Simulation summary

Ti(OMe)4 adsorbed on Ir(111), with a quarter layer of O in fcc hollows (2×2), coverage 0.98 per nm², intact by rev-vdW-DF2 (remark: a bond of the surface opens) => shortest bond length between an Ti atom of the adsorbate and an O atom of the surface 1.77 Å